{"compound": "potassium hydrosulfide (KSH)", "space_group": "P21/m, No. 11", "method": "r2SCAN+rVV10", "separation between the STH level and the top of the valence band [eV]": 2.28, "self-trapped hole (STH) binding energy [eV]": 0.56}
{"compound": "langasite-type Ba3Zn3(TeO6)(PO4)2", "method": "r2SCAN+rVV10", "separation between the STH level and the top of the valence band [eV]": 1.69, "self-trapped hole (STH) binding energy [eV]": 0.60}
{"compound": "SrTe3O8", "space_group": "P42/m", "method": "DFT-r2SCAN", "separation between the STH level and the top of the valence band [eV]": 1.34, "self-trapped hole (STH) binding energy [eV]": 0.48, "depth of the self-trapped hole level on O [eV]": 0.00}
{"compound": "Ca2CeO4", "space_group": "Pbam, No. 55", "method": "DFT-r2SCAN", "separation between the STH level and the top of the valence band [eV]": 0.97, "self-trapped hole (STH) binding energy [eV]": 0.40}
{"compound": "MgGa2SiN4", "space_group": "I-42m, No. 121", "method": "DFT-r2SCAN", "separation between the STH level and the top of the valence band [eV]": 0.70, "self-trapped hole (STH) binding energy [eV]": 0.11}
{"compound": "Ba3Y2F12", "space_group": "P4/mbm", "method": "DFT-r2SCAN", "separation between the STH level and the top of the valence band [eV]": 4.69, "self-trapped hole (STH) binding energy [eV]": 1.872}
{"compound": "Ba3Si6O9N4", "space_group": "P3, No. 143", "method": "DFT-r2SCAN", "separation between the STH level and the top of the valence band [eV]": 1.63, "self-trapped hole (STH) binding energy [eV]": 0.64, "depth of the self-trapped hole level on O [eV]": 0.00}
{"compound": "calcium pyrovanadate (Ca2V2O7)", "space_group": "P-1, No. 2", "method": "DFT-r2SCAN", "separation between the STH level and the top of the valence band [eV]": 2.23, "self-trapped hole (STH) binding energy [eV]": 0.71, "depth of the self-trapped hole level on O [eV]": 2.23}